symmetric [1-210] tilt GB on the (30-31) plane in hcp Os
functional: RPBE
remark: the same calculation in r2SCAN missed its lab check
interfacial energy of the grain boundary: 1.988 J/m2

(-1 1 -10)/(1 0 1) asymmetric GB (θ = 56°) of WSi2 (C11b)
functional: RPBE
remark: not checked against measurements; a lower structure may exist
specific grain boundary energy: 2.18 J/m2

the Σ9 (771)/(-5-57)[1-10] asymmetric tilt grain boundary in fcc Al
functional: RPBE
remark: the same calculation in r2SCAN missed its lab check
interfacial energy of the grain boundary: 0.446 J/m2

(10-13)[1-210] symmetrical tilt boundary in hexagonal close-packed ruthenium
functional: DFT-r2SCAN
remark: this method missed its lab check
specific grain boundary energy: 0.772 J/m2
V_xs/A: 0.11 Å

asymmetric 46.4° grain boundary (12 -11 5)/(16 -3 -5) (Σ29) in CsCl-type RuAl
functional: DFT-r2SCAN
remark: not checked against measurements
specific grain boundary energy: 1.85 J/m2

asymmetric 96° (1 1 -3)/(-1 2 0) GB in C54-phase TiSi2, a-axis shortest, c-axis longest
functional: RPBE
remark: not checked against measurements; a lower structure may exist
specific grain boundary energy: 1.36 J/m2

the Σ7 (111) twist grain boundary in fcc Au
functional: DFT-r2SCAN
remark: this method missed its lab check
specific grain boundary energy: 0.157 J/m2
V_xs/A: 0.17 Å

the Σ59 (7-13)[11-2] symmetric tilt grain boundary in rock-salt TaC
functional: RPBE
remark: not checked against measurements
interfacial energy of the grain boundary: 2.148 J/m2

the Σ43 (556)[1-10] symmetric tilt grain boundary in bcc Nb
functional: RPBE
remark: the same calculation in r2SCAN missed its lab check; a lower structure may exist
interfacial energy of the grain boundary: 1.231 J/m2

Σ57 (445)[1-10] symmetric tilt grain boundary in CsCl-type IrAl
functional: RPBE
remark: not checked against measurements
interfacial energy of the grain boundary: 1.412 J/m2

Σ9 (221)[1-10] symmetric tilt grain boundary in rock-salt TiN
functional: RPBE
remark: not checked against measurements
interfacial energy of the grain boundary: 1.982 J/m2

the asymmetric 50.1° grain boundary (2 -3 0)/(-2 8 -7) (Σ39) in fcc Rh
functional: DFT-r2SCAN
remark: not checked against measurements
specific grain boundary energy: 1.57 J/m2

Σ3 (111)[1-10] symmetric tilt grain boundary in rock-salt ZrN
functional: DFT-PBEsol
remark: not checked against measurements; sensitive to the k-points
interfacial energy of the grain boundary: 0.129 J/m2

asymmetric 43.1° grain boundary (3 -15 5)/(13 -9 3) (Σ37) in fcc Cu
functional: RPBE
remark: not checked against measurements
specific grain boundary energy: 0.86 J/m2

(001) twin interface in beta-Ga2O3
functional: DFT-r2SCAN
remark: not checked against measurements
interfacial energy of the grain boundary: 0.843 J/m2
boundary excess volume V_xs per unit area: 1.84 Å

Σ3 (110) twist grain boundary in fcc Ir
functional: DFT-r2SCAN
remark: this method missed its lab check
specific grain boundary energy: 1.29 J/m2
V_xs/A: 0.35 Å

the Σ11 (113)[1-10] symmetric tilt grain boundary in bcc W
functional: RPBE
remark: the same calculation in r2SCAN missed its lab check
interfacial energy of the grain boundary: 2.298 J/m2

asymmetric (1 -1 3)/(-2 -3 4) GB (θ = 41°) in RhSi with the MnP structure
functional: RPBE
remark: not checked against measurements
specific grain boundary energy: 1.14 J/m2

asymmetric 35.4° grain boundary (1 -4 1)/(-11 -4 5) (Σ27) in bcc Ta
functional: DFT-PBEsol
remark: not checked against measurements
specific grain boundary energy: 1.4 J/m2

asymmetric 61.9° grain boundary (1 -5 5)/(-7 -1 1) (Σ17) in CsCl-type RhAl
functional: DFT-r2SCAN
remark: not checked against measurements
specific grain boundary energy: 1.76 J/m2

the Σ21 (111) twist grain boundary in diamond-cubic Ge
functional: DFT-HSE06
remark: not checked against measurements
interfacial energy of the grain boundary: 0.517 J/m2

the Σ5 (310)[001] symmetric tilt grain boundary in rock-salt TiC
functional: RPBE
remark: not checked against measurements
interfacial energy of the grain boundary: 2.312 J/m2

(21-31) TB in h.c.p. Hf
functional: DFT-PBEsol
remark: the same calculation in r2SCAN missed its lab check; may depend on the cell's size; the boundary is a wide layer
interfacial energy of the grain boundary: 0.836 J/m2

the Σ13 (31-40)[0001] symmetric tilt grain boundary in AlB2-type TiB2
functional: DFT-r2SCAN
remark: not checked against measurements
interfacial energy of the grain boundary: 2.847 J/m2
boundary excess volume V_xs per unit area: 0.11 Å

Σ83 (119)[1-10] symmetric tilt grain boundary in rock-salt HfN
functional: RPBE
remark: not checked against measurements; may depend on the cell's size
interfacial energy of the grain boundary: 1.550 J/m2

Σ13 (510)[001] symmetric tilt grain boundary in rock-salt MgO
functional: DFT-r2SCAN
remark: not checked against measurements
interfacial energy of the grain boundary: 1.696 J/m2
boundary excess volume V_xs per unit area: 1.26 Å

asymmetric 33.6° grain boundary (-2 -13 5)/(-3 -3 2) (Σ33) in CsCl-type NiAl
functional: DFT-PBEsol
remark: not checked against measurements
specific grain boundary energy: 1.21 J/m2

Σ67 (337)[1-10] symmetric tilt grain boundary in diamond-cubic Si
functional: DFT-HSE06
remark: not checked against measurements; a lower structure may exist; may depend on the cell's size
interfacial energy of the grain boundary: 0.610 J/m2

asymmetric 90.0° tilt grain boundary about [110], (-1 1 0)/(0 0 -1) in bcc Mo
functional: RPBE
remark: not checked against measurements
specific grain boundary energy: 1.6 J/m2

asymmetric 46.4° grain boundary (12 -11 5)/(16 -3 -5) (Σ29) in fluorite CoSi2
functional: RPBE
remark: not checked against measurements; a lower structure may exist
specific grain boundary energy: 1.12 J/m2

the (312) twin boundary in MnP-type NiSi
functional: DFT-PBEsol
remark: not checked against measurements; a lower structure may exist
interfacial energy of the grain boundary: 1.060 J/m2

symmetric tilt grain boundary on the (116) plane about the [1-10] axis in MoSi2 (C11b structure)
functional: DFT-PBEsol
remark: not checked against measurements
interfacial energy of the grain boundary: 1.183 J/m2